Computed values

Task: estimate the r2SCAN result for tetragonal Mg2SSe in #115.
Answer: density 2.725 g/cm³, mean distance to the nearest neighbour 2.488 Å, lattice constant a 4.100 Å, lattice constant c 5.787 Å and mean distance from the Mg site to its 4 nearest neighbours 2.510 Å

Q: What does PBEsol give for monoclinic AgAu3In2 in #12?
A: The density is 13.50 g/cm³, the mean distance to the nearest neighbour is 2.753 Å, the lattice constant a is 9.567 Å, the lattice constant b is 5.101 Å, the lattice constant c is 5.645 Å and the β of the conventional cell is 124.0 °.

Task: estimate the PBE result for trigonal GeHfO6Zr in #156.
Answer: density 7.681 g/cm³, mean distance to the nearest neighbour 2.124 Å, lattice constant a 3.552 Å, lattice constant c 8.672 Å and mean distance from the Ge site to its 8 nearest neighbours 2.118 Å

Q: What does PBE give for hexagonal FeTe?
A: The density is 8.201 g/cm³, the mean distance to the nearest neighbour is 2.612 Å, the lattice constant a is 4.115 Å, the lattice constant c is 5.065 Å and the mean distance from the Te site to its 6 nearest neighbours is 2.692 Å.
Measurements on it find a = 3.8, c = 5.651 Å (NiAs type, 298 K). Measurements on FeTe (P4/nmm) find a density of 6.8 g/cm³.

Task: estimate the rev-vdW-DF2 result for trigonal Mo2SSe7Ta2 in #156.
Answer: density 7.508 g/cm³, mean distance to the nearest neighbour 2.551 Å, lattice constant a 3.362 Å and mean distance from the Ta site to its 6 nearest neighbours 2.562 Å

Q: What does PBE+D3(BJ) give for rhombohedral S3Sb2 in #166?
A: The density is 4.767 g/cm³, the mean distance to the nearest neighbour is 2.706 Å, the lattice constant a is 3.880 Å, the lattice constant c is 27.23 Å and the mean distance from the S site to its first shell of neighbours is 2.768 Å.
Experiment gives S3Sb2 (orthorhombic, Pnma) a density of 4.61 g/cm³ (single crystal, 293 K).

Q: What does PBEsol give for rhombohedral CLaOSc in #160?
A: The density is 5.877 g/cm³, the mean distance to the nearest neighbour is 2.395 Å, the lattice constant a is 3.459 Å, the lattice constant c is 17.33 Å and the mean distance from the Sc site to its 6 nearest neighbours is 2.357 Å.

Task: estimate the PBE result for cubic perovskite CoO3Sr in #221 (antiferromagnetic order between adjacent (110) planes).
Answer: density 5.663 g/cm³ and mean distance to the nearest neighbour 2.071 Å
Experimentally, CoO3Sr (perovskite, Pm-3m) has a density of 5.605 g/cm³ (from unit-cell volume).

Q: What does PBEsol give for W2CrO9 in P-3m1?
A: The density is 5.996 g/cm³, the mean distance to the nearest neighbour is 1.843 Å, the lattice constant a is 5.276 Å, the lattice constant c is 6.474 Å and the mean distance from the Cr site to its 6 nearest neighbours is 1.803 Å.

Q: What does PBEsol give for cubic perovskite InLaO3?
A: The density is 7.144 g/cm³, the mean distance to the nearest neighbour is 2.233 Å, the lattice constant a is 4.124 Å and the shortest distance from In to another atom is 2.062 Å.

Task: estimate the PBEsol result for tetragonal Ge2STe in #123.
Answer: density 5.579 g/cm³, mean distance to the nearest neighbour 2.831 Å, lattice constant a 4.003 Å, lattice constant c 5.662 Å and mean distance from the Ge site to its 6 nearest neighbours 2.831 Å

Q: What does PBEsol give for Ti2Rh5Ni2Al5 in P4mm?
A: The density is 7.777 g/cm³, the mean distance to the nearest neighbour is 2.552 Å, the lattice constant a is 2.917 Å, the lattice constant c is 21.64 Å and the mean distance from the Ni site to its 8 nearest neighbours is 2.526 Å.

Q: What does PBE give for HgZnS2 in P3m1?
A: The density is 5.852 g/cm³, the mean distance to the nearest neighbour is 2.419 Å, the lattice constant a is 4.022 Å, the lattice constant c is 6.686 Å and the mean distance from the S site to its 4 nearest neighbours is 2.483 Å.

Q: What does PBE give for cubic CaO6PbTiZr in #216?
A: The density is 6.081 g/cm³, the mean distance to the nearest neighbour is 2.151 Å, the lattice constant a is 8.077 Å and the mean distance from the Pb site to its 12 nearest neighbours is 2.856 Å.

Q: What does rev-vdW-DF2 give for ZnGeO2 in P4/nmm?
A: The density is 5.184 g/cm³, the mean distance to the nearest neighbour is 2.025 Å, the lattice constant a is 3.798 Å, the lattice constant c is 7.551 Å and the mean distance from the Zn site to its 4 nearest neighbours is 1.987 Å.

Q: What does PBEsol give for LaRh3B in Pm-3m (+2.25% uniaxial strain along [001])?
A: The density is 9.993 g/cm³, the mean distance to the nearest neighbour is 2.286 Å, the shortest distance from B to its first shell of neighbours is 2.100 Å, the longest distance from B to its first shell of neighbours is 2.159 Å and the mean transverse strain is -0.567 %.